## Ba2LuInO5 in Cm
PBEsol results
ΔH_f: -2.63 eV atom⁻¹